Calculated properties

DFT-r2SCAN predicts that BaReH₉ [No. 194] has an ε_inf of 3.56, a frequency of the lowest Γ-point optical mode of 60 cm-1 and a maximum phonon frequency ω_max at Γ (with NAC) of 2130 cm-1.